Crystal; Case; Theory; Remark; Quadrupole coupling C_Q of ¹¹⁵In [MHz]
amorphous indium-zinc oxide (1:1 In:Zn); "In atom (bonded to 6 O; 3.67 Å from the defect) at an O vacancy holding two H (charge 0; as two H on metals; the missing O was bonded to 3 In and 1 Zn; nearest metals Zn at 1.9 Å, In at 2.1 Å, In at 2.2 Å, In at 2.8 Å and In at 3.0 Å)"; HSE06 on r2SCAN geometries; "such values missed their lab check, which had only other elements; a learned potential made the glass"; -146